Computed values

[r2SCAN+rVV10] SiMe3Cl adsorbed on bare diamond(100), with symmetric dimers (2×1), 0.99 intact molecules per nm² (remark: a lower magnetic state wasn't used; at best metastable, as a reacted form is lower in r2SCAN+rVV10): shortest nonbonded Cl···C distance between adsorbate Cl and surface C = 3.26 angstrom, largest change in Si–Cl bond distance upon adsorption = 0.012 angstrom